First-principles data

| crystal | space group | system | method | remark | E_surf [J m-2] |
|---|---|---|---|---|---|
| Pt₂ScSi (1 3 2) | Cmcm | - | r2SCAN | - | 1.76 |
| Pd₅Fe₂ (2 0 1) | C2/c | - | r2SCAN | - | 1.58 |
| Al₂Ni (2 1 3) | I4/mmm | spin polarization neglected | r2SCAN | - | 1.80 |
| MoB₃ (10-14) | R-3m | - | r2SCAN | - | 3.20 |
| Ti4CrBi2 | I4/mcm | (110) surface | r2SCAN+rVV10 | - | 1.16 |
| In₂HgSe₄ (1 0 1) | I-4 | - | r2SCAN+rVV10 | - | 0.51 |
| Zn3V2O8 | Cmce | (110) surface | r2SCAN | - | 0.78 |
| GaCuSiSe₄ (1 0 0) | I-4 | - | r2SCAN | - | 0.44 |
| Co₂₄Fe₅ (2 1 1) | I-43m | - | r2SCAN | - | 2.56 |
| CuMg₃Sc₄ (0 0 1) | P4/mmm | - | r2SCAN | - | 1.02 |
| Co₃ScC (1 1 0) | Pm-3m | - | r2SCAN | - | 2.51 |
| GaHf₂C (20-21) | P6₃/mmc | - | r2SCAN+rVV10 | - | 2.34 |
| Ba2CaC6O6N6 | R-3 | (01-15) surface | r2SCAN | - | 0.43 |
| W₂ScKO₈ (0001) | P-3m1 | - | r2SCAN+rVV10 | - | 0.36 |
| AlICl₂ (0 0 1) | C2/m | - | r2SCAN+rVV10 | - | 0.08 |
| ZrFe4Al | F-43m | (210) surface | r2SCAN | - | 2.22 |
| WYN₂ (1 1 1) | Pnma | - | r2SCAN | - | 2.12 |
| PtInGe | F-43m | (100) surface | r2SCAN+rVV10 | - | 1.26 |
| Bi2Ge2S5 | Pnma | (201) surface | r2SCAN+rVV10 | may be polar | 0.36 |
| NaSr3IrO6 | R-3c | (21-31) surface | r2SCAN | - | 1.19 |
| Be₃SrO₄ (10-11) | P-62c | - | r2SCAN | - | 1.32 |
| Cu2HfGa | P63/mmc | (20-21) surface | r2SCAN | - | 2.10 |
| Pd₁₂Mn₃Hf (0 0 1) | P4/mmm | - | r2SCAN | - | 1.61 |
| V₂B (1 1 2) | I4/mcm | - | r2SCAN | - | 3.48 |